DFT-r2SCAN predicts that heavily doped InSb (F-43m) with 6.25% substitution of Sb by S ([S] = 9.0×10²⁰ cm⁻³) (ordered neutral dopants, r2SCAN+rVV10 lattice parameters of the pristine host, spin-orbit coupling neglected) (remark: the same calculation in HSE06 missed its lab check) has a calculated band gap change of the undoped host at the same electron concentration in a jellium background of -0.004 eV. HSE06 on r²SCAN geometries predicts that AlSb (F-43m) with Zn on 6.25% of the Al sites (1.1×10²¹ cm⁻³) (periodic array of neutral dopants, at the undoped r2SCAN+rVV10 lattice, no spin-orbit coupling) (remark: this method missed its lab check) has a calculated change in E$_{g}$ on adding as many holes to the undoped host in jellium of 0.010 eV, a hole optical mass in the jellium-doped pure host at equal carrier density of 0.437 m₀ and an unscreened plasma energy of the undoped host at the same hole concentration with a jellium background of 1.84 eV. TASK on r²SCAN geometries predicts that Nb-doped MgZnO$_{2}$ (Pmc2₁) with 3.12% of the Zn sites replaced by Nb (6.6×10²⁰ cm⁻³) (ordered alloy, periodic dopants in charge state q = 0, undoped lattice parameters from r2SCAN, w/o SOC) (remark: the same calculation in HSE06 missed its lab check) has a calculated band gap change of the undoped host at the same electron concentration in a jellium background of -0.048 eV, an increase in the absorption threshold energy on adding the same number of electrons to the undoped host in jellium of 0.652 eV, an electron optical effective mass (undoped host, same electron concentration, jellium background) of 0.456 m₀ and an unscreened Drude plasma energy with the dopants replaced by jellium at the same free-electron density of 1.41 eV. HSE06 on r²SCAN geometries gives cubic BN (F-43m) with Ge on 6.25% of the B sites (5.3×10²¹ cm⁻³) (periodic array of neutral dopants, at the undoped r2SCAN lattice, no spin-orbit coupling) (remark: this method missed its lab check) a calculated band gap change of the undoped host at the same electron concentration in a jellium background of -0.188 eV, an electron optical effective mass (undoped host, same electron concentration, jellium background) of 0.452 m₀ and an unscreened Drude plasma energy with the dopants replaced by jellium at the same free-electron density of 4.03 eV. HSE06 on r²SCAN geometries gives InAlP2 (P-4m2) with Mg on 6.25% of the In sites (6.8×10²⁰ cm⁻³) (ordered alloy, periodic array of neutral dopants, at the undoped r2SCAN lattice, no spin-orbit coupling) (remark: this method missed its lab check) a calculated change in E$_{g}$ on adding as many holes to the undoped host in jellium of -0.005 eV, a hole optical mass in the jellium-doped pure host at equal carrier density of 0.621 m₀ and an unscreened plasma energy of the undoped host at the same hole concentration with a jellium background of 1.23 eV. DFT-r2SCAN predicts that heavily doped GaP (F-43m) with 1.56% substitution of Ga by Mg ([Mg] = 3.9×10²⁰ cm⁻³) (periodically repeated neutral dopants, lattice constants fixed at the undoped r2SCAN values, no SOC) (remark: the same calculation in HSE06 missed its lab check) has a calculated change in E$_{g}$ on adding as many holes to the undoped host in jellium of 0.012 eV, a hole optical mass in the jellium-doped pure host at equal carrier density of 0.441 m₀ and an unscreened plasma energy of the undoped host at the same hole concentration with a jellium background of 1.10 eV. r²SCAN on r²SCAN+rVV10 geometries predicts that Sb-doped 2H-MoS$_{2}$ (P63/mmc) with 1% of S sites substituted (3.7×10²⁰ cm⁻³) (bulk layered host at its undoped r2SCAN+rVV10 lattice constants, regularly spaced neutral dopants, without spin-orbit effects) (remark: the same calculation in HSE06 missed its lab check) has a calculated change in E$_{g}$ on adding as many holes to the undoped host in jellium of 0.004 eV, a hole optical mass in the jellium-doped pure host at equal carrier density of 0.787 m₀ and an unscreened plasma energy of the undoped host at the same hole concentration with a jellium background of 0.804 eV. TASK on r²SCAN+rVV10 geometries predicts that P-doped 2H-MoSe$_{2}$ (P63/mmc) with 1% of Se sites substituted (3.2×10²⁰ cm⁻³) (bulk layered host at its undoped r2SCAN+rVV10 lattice constants, regularly spaced neutral dopants, without spin-orbit effects) (remark: the same calculation in HSE06 missed its lab check) has a calculated change in E$_{g}$ on adding as many holes to the undoped host in jellium of 0.003 eV, a hole optical mass in the jellium-doped pure host at equal carrier density of 0.911 m₀ and an unscreened plasma energy of the undoped host at the same hole concentration with a jellium background of 0.699 eV. TASK on r²SCAN geometries predicts that heavily doped ZnTe (F-43m) with 1.56% substitution of Te by P ([P] = 2.8×10²⁰ cm⁻³) (ordered neutral dopants, r2SCAN+rVV10 lattice parameters of the pristine host, spin-orbit coupling neglected) (remark: the same calculation in HSE06 missed its lab check) has a calculated change in E$_{g}$ on adding as many holes to the undoped host in jellium of 0.000 eV, an absorption-edge blueshift for the pristine host with as many holes and a uniform compensating background of 0.199 eV, a hole optical mass in the jellium-doped pure host at equal carrier density of 0.508 m₀ and an unscreened plasma energy of the undoped host at the same hole concentration with a jellium background of 0.869 eV. TASK on r²SCAN geometries predicts that MgZnO$_{2}$ (Pmc21) with 6.25% of the Mg sites occupied by Zr (1.3×10²¹ cm⁻³) (ordered alloy, periodic dopants in charge state q = 0, undoped lattice parameters from r2SCAN, w/o SOC) (remark: the same calculation in HSE06 missed its lab check) has a calculated band gap change of the undoped host at the same electron concentration in a jellium background of -0.182 eV, an increase in the absorption threshold energy on adding the same number of electrons to the undoped host in jellium of 1.354 eV, an electron optical effective mass (undoped host, same electron concentration, jellium background) of 0.593 m₀ and an unscreened Drude plasma energy with the dopants replaced by jellium at the same free-electron density of 2.48 eV. TASK on r²SCAN+rVV10 geometries gives Br_S-doped HfS$_{2}$ (P-3m1) at 2.08% site fraction, 6.2×10²⁰ Br/cm³ (bulk layered host at its undoped r2SCAN+rVV10 lattice constants, regularly spaced neutral dopants, without spin-orbit effects) (remark: the same calculation in HSE06 missed its lab check) a calculated band gap change of the undoped host at the same electron concentration in a jellium background of 0.003 eV, an electron optical effective mass (undoped host, same electron concentration, jellium background) of 0.704 m₀ and an unscreened Drude plasma energy with the dopants replaced by jellium at the same free-electron density of 1.10 eV. DFT-r2SCAN predicts that BP (F-43m) with a substitutional tin concentration of 1.3×10²¹ cm⁻³ (3.12% of the boron sublattice) (periodically repeated neutral dopants, lattice constants fixed at the undoped r2SCAN values, no SOC) (remark: the same calculation in HSE06 missed its lab check) has a calculated band gap change of the undoped host at the same electron concentration in a jellium background of -0.010 eV, an electron optical effective mass (undoped host, same electron concentration, jellium background) of 0.413 m₀ and an unscreened Drude plasma energy with the dopants replaced by jellium at the same free-electron density of 2.11 eV. LAK on r²SCAN geometries predicts that heavily doped GaAs (F-43m) with 1.56% substitution of Ga by Ca ([Ca] = 3.4×10²⁰ cm⁻³) (periodically repeated neutral dopants, lattice constants fixed at the undoped r2SCAN values, no SOC) (remark: the same calculation in HSE06 missed its lab check) has a calculated change in E$_{g}$ on adding as many holes to the undoped host in jellium of 0.000 eV, an absorption-edge blueshift for the pristine host with as many holes and a uniform compensating background of 0.281 eV, a hole optical mass in the jellium-doped pure host at equal carrier density of 0.411 m₀ and an unscreened plasma energy of the undoped host at the same hole concentration with a jellium background of 1.07 eV. DFT-r2SCAN gives heavily doped InP (F-43m) with 1.56% substitution of In by Hg ([Hg] = 3.1×10²⁰ cm⁻³) (ordered neutral dopants, r2SCAN+rVV10 lattice parameters of the pristine host, spin-orbit coupling neglected) (remark: the same calculation in HSE06 missed its lab check) a calculated change in E$_{g}$ on adding as many holes to the undoped host in jellium of 0.006 eV, an absorption-edge blueshift for the pristine host with as many holes and a uniform compensating background of 0.219 eV, a hole optical mass in the jellium-doped pure host at equal carrier density of 0.497 m₀ and an unscreened plasma energy of the undoped host at the same hole concentration with a jellium background of 0.922 eV. LAK on r²SCAN geometries gives heavily doped CdTe (F-43m) with 6.25% substitution of Te by As ([As] = 9.0×10²⁰ cm⁻³) (ordered neutral dopants, r2SCAN+rVV10 lattice parameters of the pristine host, spin-orbit coupling neglected) (remark: the same calculation in HSE06 missed its lab check) a calculated change in E$_{g}$ on adding as many holes to the undoped host in jellium of 0.014 eV, an absorption-edge blueshift for the pristine host with as many holes and a uniform compensating background of 0.385 eV, a hole optical mass in the jellium-doped pure host at equal carrier density of 0.649 m₀ and an unscreened plasma energy of the undoped host at the same hole concentration with a jellium background of 1.39 eV. TASK on r²SCAN geometries gives InGaZnO4 (R3m) with Sb on 11.1% of the Zn sites (1.4×10²¹ cm⁻³) (crystal with Ga and Zn in separate layers, periodic array of neutral dopants, at the undoped r2SCAN lattice, site symmetry m, no spin-orbit coupling) (remark: the same calculation in HSE06 missed its lab check; another form is close in energy, and other methods may prefer it) a calculated band gap change of the undoped host at the same electron concentration in a jellium background of -0.034 eV, an increase in the absorption threshold energy on adding the same number of electrons to the undoped host in jellium of 1.243 eV, an electron optical effective mass (undoped host, same electron concentration, jellium background) of 0.473 m₀ and an unscreened Drude plasma energy with the dopants replaced by jellium at the same free-electron density of 1.99 eV.